Calculated properties

## Pb2TiSnO6 in R3, Al incorporated on the Pb sublattice (site 2 of 2), 1/8 substitution
DFT (PBEsol) results
remark: doubtful: it relaxed to a cell whose proportions differ from the given one's by over 8%
net spin magnetic moment per cell: 1 μB
largest on-site spin moment: 0.172 μB

## MgAl2O4 in Cmcm, P incorporated on the Mg sublattice, x_P = 25%
r²SCAN-L results
net spin magnetic moment per cell: 1 μB
largest on-site spin moment: 0.422 μB

## AgCu2MnSe4 in I-42m, Pt incorporated on the Mn sublattice, 1/4 substitution
HSE06 hybrid DFT results
net spin magnetic moment per cell: 7.104 μB
largest on-site spin moment: 4.182 μB

## Zn3Se2Te in C222, Fe incorporated on the Zn sublattice (next to 3 Se and 1 Te), 1/12 substitution
r2SCAN meta-GGA results
net spin magnetic moment per cell: 4 μB
largest on-site spin moment: 3.430 μB

## chalcopyrite CuGaTe2 in I-42d, Se substituting for Cu, 1 in 16
DFT (PBEsol) results
remark: doubtful
net spin magnetic moment per cell: 0.266 μB
largest on-site spin moment: 0.095 μB

## H2FePO5 in C2/c, Ni incorporated on the Fe sublattice, 1/4 substitution
PBEsol+U results
remark: not the ground state
net spin magnetic moment per cell: 16 μB
largest on-site spin moment: 4.348 μB

## ordered MoS1.25Se0.75 in P3m1, Sb incorporated on the S sublattice (site 1 of 5), x_Sb = 6.67%
rev-vdW-DF2 results
remark: doubtful
net spin magnetic moment per cell: 0.196 μB
largest on-site spin moment: 0.024 μB

## Al4NP2As in Pmm2, neutral N monovacancy, 32-atom supercell
vdW-DF results
net spin magnetic moment per cell: 0.998 μB
largest on-site spin moment: 0.147 μB

## YScIn2N4 in P2/m, Pb incorporated on the Sc sublattice, 1/4 substitution
DFT (PBEsol) results
remark: doubtful
net spin magnetic moment per cell: 0.081 μB
largest on-site spin moment: 0.014 μB

## Cs2H2SSe in P1, neutral H monovacancy (next to 1 S), 36-atom supercell
WC results
net spin magnetic moment per cell: 1 μB

## NbMo3S7Se in Pm, Cr incorporated on the Mo sublattice (next to 6 S), 1/6 substitution
HISS results
net spin magnetic moment per cell: 1.787 μB
largest on-site spin moment: 2.691 μB

## NaHF2 in Pnnm, Hg incorporated on the Na sublattice, 1/8 substitution
AM05 results
net spin magnetic moment per cell: 1 μB
largest on-site spin moment: 0.565 μB